DFT results

Within rev-vdW-DF2, H2 adsorbed on (111)-oriented, Al/Sc-terminated Al3Sc after prior adsorption of 13.8 N atoms per nm² (surface cell area 1.16 nm²) (remark: the surface itself rearranges; the layer rearranges into a lower form than its reference; the layer is metastable) is found to have a d(H–H) in the adsorbate of 0.75 Å.